Computed values

HSE06 ΔSCF on r2SCAN geometries gives the point defect V_{As} in zinc blende GaAs in F-43m, no. 216 (charge +1, atom: As with 4 Ga at 2.40 to 2.49 Å, 4.0 Å from the defect) (remark: such values missed their lab check; one k-point can split like atoms by about 0.3 eV) an As 3d XPS chemical shift relative to the defect-free host of 0.38 eV.
PBEsol ΔSCF on HSE06 geometries gives an As atom (bonded to 2 Ga at 2.46 Å and 1 In at 2.67 Å; 2.5 Å from the defect's centre; 0.5 Å into the In0.5Ga0.5As from the interface) at a Ga dangling bond (backed by three As) (charge +1; 1.3 Å into the In0.5Ga0.5As from the interface) in a stack of Al2O3 layer on the (110) surface of In0.5Ga0.5As (remark: atoms' shifts narrowly missed their lab check; one small model of the interface; the alloy is an ordered stand-in) an E_B(As 3d, with defect) − E_B(As 3d, same atom without defect) of 0.47 eV, an As 3d initial-state shift referenced to the same atom without the defect of 0.52 eV and a final-state component of the As 3d CLS vs. the same atom in the defect-free cell of -0.05 eV.